Computed values

With optB88-vdW//rev-vdW-DF2, we obtain for SiHOC(CH3)(CHC(CH3)(O))* → SiH* + acac* on Ru(0001) (acac: acetylacetonate) (remark: not checked against measurements) a reaction energy at infinite separation of the adsorbed species of 0.00 eV.
Calculations on the reaction MoO2(acac)2* + O* → MoO2(CH3C(O)CHC(CH2)O)(acac)* + OH* on Mo(111) (acac: acetylacetonate) with rev-vdW-DF2 (remark: this method puts whole depositions too far uphill) yield a reaction energy at infinite separation of the adsorbed species of -0.64 eV.